First-principles data

Compound & Case & Functional & Remark & Result \\
\hline
Ru(CH3C(CH)C(CH2)CH3) adsorbed on Ru/Si-terminated CsCl-type RuSi(110) & - & rev-vdW-DF2 & - & minimum adsorbate–surface Ru–Si distance 2.36 angstrom; shortest adsorbate-surface Ru-Ru bond length 2.57 angstrom; minimum adsorbate–surface C–Ru distance 2.08 angstrom; r$_{max}$(Ru–C), adsorbate-internal bonds 2.22 angstrom; maximum C-C bond length within the adsorbate 1.51 angstrom \\
Ru(CH3C(O)CHC(CH2)O)(acac)(CO)2 adsorbed on Ru(0001) precovered with 15.7 Si per nm² & 1.59 nm² cell, acac: acetylacetonate & rev-vdW-DF2 & an adsorbed state may be short-lived; the search may have missed a lower arrangement of the layer & minimum adsorbate–surface Ru–Si distance 2.45 angstrom; minimum adsorbate–surface C–Si distance 1.92 angstrom; minimum adsorbate–surface O–Si distance 1.66 angstrom; maximum C-C bond length within the adsorbate 1.51 angstrom; r$_{max}$(Ru–O), adsorbate-internal bonds 2.27 angstrom; r$_{max}$(C–O), adsorbate-internal bonds 1.51 angstrom \\